Simulation summary

reactant complex of the gas-phase protolysis MoOCl4 + CH3CH(CH3)OH → MoO(CH3CH(CH3)O)Cl3 + HCl, spin multiplicity 1 by ωB97X-D3(BJ) → entropy minus the summed entropies of the isolated reactants, all at 1 bar and 298 K -161.7 J/(mol K), net Hirshfeld charge on the first reactant moiety -0.15 e
amorphous InGaZnO$_4$ (a-InGaZnO$_4$), Zn atom (bonded to 4 O; 3.57 Å from the defect) at an O vacancy (charge 0; the missing O was bonded to 1 Ga and 2 Zn; nearest metals Zn at 1.8 Å, Zn at 2.4 Å, Ga at 3.5 Å, Zn at 3.6 Å and Zn at 3.6 Å) by LAK on r2SCAN geometries (remark: such values missed their lab check; a learned potential made the glass; it may ionize in a larger cell; includes a lasting rearrangement of the glass) → nuclear quadrupole coupling constant C_Q of ⁶⁷Zn 25.5 MHz